crystal & symmetry & method & formation energy per atom [eV atom⁻¹] \\
\hline
In3Mn4Pd9 & I4/mmm & r²SCAN & -0.52 \\